An In atom (with a share of the trapped electrons; neighbours O at 2.19, 2.22, 2.40 and 2.44 Å; nearest metal Zn at 2.94 Å; 1.94 Å from the defect) at an O vacancy with one H 2.2 Å away (charge -1; as H on metal; the missing O was bonded to 1 In and 3 Zn; the metals nearest to the vacant site are Zn at 1.5 Å, In at 1.9 Å, Zn at 2.4 Å, Zn at 2.5 Å and Zn at 3.7 Å) in amorphous In-Ga-Zn-O (In:Ga:Zn = 2:1:2) was studied in DFT (r2SCAN) (remark: a learned potential made the glass; metals trap two of the electrons, and in HSE06 such forms are almost never as stable as charge +1), where its increase in s-electron count within the atomic sphere relative to the same atom without the defect equals 0.18.
A Ga atom (with a share of the trapped electrons; neighbours O at 1.85, 1.89 and 1.96 Å; nearest metal In at 2.63 Å; 1.43 Å from the defect) at an O vacancy (charge 0; the missing O was bonded to 1 In and 2 Ga; nearest metals Ga at 1.4 Å, In at 1.9 Å, Ga at 2.2 Å, In at 3.6 Å and Ga at 3.7 Å) in amorphous ternary oxide containing indium and gallium in a mole ratio of 1 to 1 was studied in DFT (r2SCAN) (remark: a learned potential made the glass), where its increase in s-electron count within the atomic sphere relative to the same atom without the defect equals 0.10.